DFT results

r²SCAN run on HfGe2O6 (C2/c, monoclinic), (110) surface, top layer GeO2, then O, from the bulk band edges finished: conduction band minimum below the vacuum level = 3.53 eV
r²SCAN run on purple plague (AuAl2) (Fm-3m), dilute Cu solute (remark: it replaces Au; with a chemical potential of -1.45 eV for the replaced atom) finished: solution enthalpy referenced to the pure solute element = -0.58 eV
r2SCAN with HSE06 band edges run on InScY2S6 (R3, rhombohedral), indium-on-yttrium antisite (In_Y), Wyck. 3a, frac. coords. 0 0 0.5, most defect-favoring growth limit finished: defect formation energy ΔH_D,q (q = +2, E_F = E_V) = -0.69 eV, defect formation energy ΔH_D,q (q = 0, E_F = E_V) = 0.06 eV
r2SCAN with HSE06 band edges run on Ca4LaO10B3 (Cm, monoclinic), calcium-on-lanthanum antisite (Ca_La) (remark: further charges may be stable) finished: number of unpaired electrons in the 0 charge state = 1, number of unpaired electrons in the -1 charge state = 0.00